Calculated properties

gaseous GaH3 (name: gallium trihydride) was studied in G0W0@ωB97X-D3(BJ)//ωB97X-D3(BJ) (remark: not checked against measurements), where its IE of occupied level 2, numbered from the top with degenerate levels merged equals 15.8 eV and its IE of occupied level 3, numbered from the top with degenerate levels merged equals 26.6 eV.
Within G0W0@ωB97X-D3(BJ)//ωB97X-D3(BJ), gaseous AlMeCl2 (name: dichloro(methyl)aluminium) (remark: not checked against measurements) is found to have an IE of occupied level 2, numbered from the top with degenerate levels merged of 11.9 eV, an IE of occupied level 3, numbered from the top with degenerate levels merged of 12.2 eV, an IE of occupied level 4, numbered from the top with degenerate levels merged of 12.6 eV, an IE of occupied level 5, numbered from the top with degenerate levels merged of 12.9 eV, an IE of occupied level 6, numbered from the top with degenerate levels merged of 13.4 eV and an IE of occupied level 7, numbered from the top with degenerate levels merged of 14.7 eV.
Within G0W0@ωB97X-D3(BJ)//ωB97X-D3(BJ), gaseous InMe3(NCMe) (name: (acetonitrile)trimethylindium) (remark: not checked against measurements) is found to have an IE of occupied level 2, numbered from the top with degenerate levels merged of 11.4 eV, an IE of occupied level 3, numbered from the top with degenerate levels merged of 12.9 eV, an IE of occupied level 4, numbered from the top with degenerate levels merged of 13.6 eV, an IE of occupied level 5, numbered from the top with degenerate levels merged of 15.3 eV, an IE of occupied level 6, numbered from the top with degenerate levels merged of 17.0 eV and an IE of occupied level 7, numbered from the top with degenerate levels merged of 18.3 eV.
gaseous ZnCl2 (name: zinc dichloride) was studied in G0W0@ωB97X-D3(BJ)//ωB97X-D3(BJ) (remark: not checked against measurements), where its IE of occupied level 2, numbered from the top with degenerate levels merged equals 12.3 eV, its IE of occupied level 3, numbered from the top with degenerate levels merged equals 13.1 eV, its IE of occupied level 4, numbered from the top with degenerate levels merged equals 14.0 eV, its IE of occupied level 5, numbered from the top with degenerate levels merged equals 18.8 eV, its IE of occupied level 6, numbered from the top with degenerate levels merged equals 19.0 eV and its IE of occupied level 7, numbered from the top with degenerate levels merged equals 24.8 eV.
gaseous Sn(NEtMe)2 (name: bis(ethylmethylamido)tin) was studied in G0W0@ωB97X-D3(BJ)//ωB97X-D3(BJ) (remark: not checked against measurements), where its IE of occupied level 2, numbered from the top with degenerate levels merged equals 8.4 eV, its IE of occupied level 3, numbered from the top with degenerate levels merged equals 8.8 eV, its IE of occupied level 4, numbered from the top with degenerate levels merged equals 10.8 eV, its IE of occupied level 5, numbered from the top with degenerate levels merged equals 12.2 eV, its IE of occupied level 6, numbered from the top with degenerate levels merged equals 12.8 eV and its IE of occupied level 7, numbered from the top with degenerate levels merged equals 13.0 eV.
gaseous BeS (name: beryllium monosulfide) was studied in G0W0@ωB97X-D3(BJ)//ωB97X-D3(BJ) (remark: not checked against measurements), where its IE of occupied level 2, numbered from the top with degenerate levels merged equals 11.0 eV and its IE of occupied level 3, numbered from the top with degenerate levels merged equals 19.9 eV.
gaseous Mg(NH2)(NEt2) (name: amido(diethylamido)magnesium) was studied in G0W0@ωB97X-D3(BJ)//ωB97X-D3(BJ) (remark: not checked against measurements), where its IE of occupied level 2, numbered from the top with degenerate levels merged equals 8.7 eV, its IE of occupied level 3, numbered from the top with degenerate levels merged equals 10.6 eV, its IE of occupied level 4, numbered from the top with degenerate levels merged equals 11.9 eV, its IE of occupied level 5, numbered from the top with degenerate levels merged equals 12.2 eV, its IE of occupied level 6, numbered from the top with degenerate levels merged equals 12.4 eV and its IE of occupied level 7, numbered from the top with degenerate levels merged equals 13.0 eV.
Within G0W0@ωB97X-D3(BJ)//ωB97X-D3(BJ), gaseous GaCl2(OSiH3) (name: dichloro(siloxo)gallium) (remark: not checked against measurements) is found to have an IE of occupied level 2, numbered from the top with degenerate levels merged of 12.3 eV, an IE of occupied level 3, numbered from the top with degenerate levels merged of 12.5 eV, an IE of occupied level 4, numbered from the top with degenerate levels merged of 12.8 eV, an IE of occupied level 5, numbered from the top with degenerate levels merged of 13.3 eV, an IE of occupied level 6, numbered from the top with degenerate levels merged of 14.0 eV and an IE of occupied level 7, numbered from the top with degenerate levels merged of 14.4 eV.
gaseous AlMe2(iBu) (name: isobutyldimethylaluminium) was studied in G0W0@ωB97X-D3(BJ)//ωB97X-D3(BJ) (remark: not checked against measurements), where its IE of occupied level 2, numbered from the top with degenerate levels merged equals 10.0 eV, its IE of occupied level 3, numbered from the top with degenerate levels merged equals 11.6 eV, its IE of occupied level 4, numbered from the top with degenerate levels merged equals 11.7 eV, its IE of occupied level 5, numbered from the top with degenerate levels merged equals 12.3 eV, its IE of occupied level 6, numbered from the top with degenerate levels merged equals 12.7 eV and its IE of occupied level 7, numbered from the top with degenerate levels merged equals 13.3 eV.
gaseous InMe2(NMe2) (name: (dimethylamido)dimethylindium) was studied in G0W0@ωB97X-D3(BJ)//ωB97X-D3(BJ) (remark: not checked against measurements), where its IE of occupied level 2, numbered from the top with degenerate levels merged equals 9.6 eV, its IE of occupied level 3, numbered from the top with degenerate levels merged equals 10.0 eV, its IE of occupied level 4, numbered from the top with degenerate levels merged equals 12.6 eV, its IE of occupied level 5, numbered from the top with degenerate levels merged equals 12.7 eV, its IE of occupied level 6, numbered from the top with degenerate levels merged equals 13.4 eV and its IE of occupied level 7, numbered from the top with degenerate levels merged equals 13.8 eV.
gaseous GaH2(NHMe) (name: dihydrido(methylamido)gallium) was studied in G0W0@ωB97X-D3(BJ)//ωB97X-D3(BJ) (remark: not checked against measurements), where its IE of occupied level 2, numbered from the top with degenerate levels merged equals 11.2 eV, its IE of occupied level 3, numbered from the top with degenerate levels merged equals 11.8 eV, its IE of occupied level 4, numbered from the top with degenerate levels merged equals 13.9 eV, its IE of occupied level 5, numbered from the top with degenerate levels merged equals 14.8 eV, its IE of occupied level 6, numbered from the top with degenerate levels merged equals 15.2 eV and its IE of occupied level 7, numbered from the top with degenerate levels merged equals 16.5 eV.
Within G0W0@ωB97X-D3(BJ)//ωB97X-D3(BJ), gaseous Te(NEtMe)2 (name: bis(ethylmethylamido)tellurium) (remark: not checked against measurements) is found to have an IE of occupied level 2, numbered from the top with degenerate levels merged of 8.1 eV, an IE of occupied level 3, numbered from the top with degenerate levels merged of 8.8 eV, an IE of occupied level 4, numbered from the top with degenerate levels merged of 10.8 eV, an IE of occupied level 5, numbered from the top with degenerate levels merged of 11.9 eV, an IE of occupied level 6, numbered from the top with degenerate levels merged of 12.5 eV and an IE of occupied level 7, numbered from the top with degenerate levels merged of 12.8 eV.